Calculated properties

compound	system	functional	remark	result
gas-phase reaction Ru(cymene) + Si(OH)4 → RuH(OSi(OH)3)(cymene)	second reactant: a molecular model of a silanol, in a model with no Si-H; surface modeled: silica; cymene: p-cymene	PW6B95-D3(BJ)//ωB97X-D3(BJ) (ωB97X-V for some structures)	not checked against measurements; another of the model's groups binds in the highest saddle, which may lie too low	298 K activation enthalpy for the singlet channel measured from the separated-reactant asymptote -37.3 kJ mol⁻¹
clean monoclinic HfO2(-111) slab	Hf atom (in Cl2Hf; bonded to 2 Cl, and to 3 O of the surface) of the adsorbed product of the step HfCl3* → HfCl2* + Cl* (earlier: HfCl4 dissociates at its bond to Cl), coverage 0.76 per nm²	r²SCAN on r²SCAN+rVV10 geometries	the product may have lower forms	Bader effective charge of hafnium in the ground state 2.48 e; q_Bader(Hf) with the core hole (hole charge included) 2.56 e; core-hole-induced increase in the adsorbate's Bader electron count (overestimates CT) 0.55